Calculations on NbRuCu2 [P4/mmm, No. 123] with DFT-LDA yield a formation energy from the elements of -0.01 eV per atom.

With hybrid DFT (HSE06), we obtain for YZn2Ge [P4/mmm] a formation energy from the elements of -0.45 eV per atom.

Calculations on HgHBr [P1, No. 1] with r²SCAN+D3(BJ) (remark: doubtful) yield a formation energy from the elements of -0.37 eV per atom.

Calculations on K2CdSnO4 [I-4, No. 82] with DFT-LDA yield a formation energy from the elements of -1.71 eV per atom.

With RPA@r²SCAN, we obtain for Mo3B4 [Immm] a formation energy from the elements of -0.42 eV per atom.

With hybrid DFT (HSE06), we obtain for Rb2AuH [R-3m, No. 166] a formation energy from the elements of -0.16 eV per atom.

Calculations on CdSc4P4S [R3m] with PET-OMAD-S (machine-learned potential) yield a formation energy from the elements of -0.89 eV per atom.

Calculations on MoRuNiAl [F-43m, No. 216] with rMS-RPBEl yield a formation energy from the elements of -0.23 eV per atom.

Calculations on FeIn2 [Fmmm] with DFT (PBEsol) (remark: not the ground state) yield a formation energy from the elements of 0.08 eV per atom.

With PET-OMat-S (machine-learned potential), we obtain for AuNi7 [Fm-3m] a formation energy from the elements of 0.08 eV per atom.

Calculations on Ca2TiO4 [Pbam, No. 55] with vdW-DF-cx yield a formation energy from the elements of -3.48 eV per atom.

Calculations on Ba2YO3F [P4/nmm, No. 129] with r²SCAN+D3(BJ)-ATM (remark: doubtful: it includes the strain energy of another functional's geometry) yield a formation energy from the elements of -3.52 eV per atom.